Simulation summary

compound  system  theory  adsorbate net charge from Bader analysis [e]  work function change upon adsorption [eV]  magnitude of the net Hirshfeld spin moment on the adsorbate [μ_B]
NH on the 0.25 ML hcp-O (2×2) precovered Ru(0001) surface  coverage 0.99 per nm², intact  r²SCAN+rVV10  -0.62  -0.24  0.00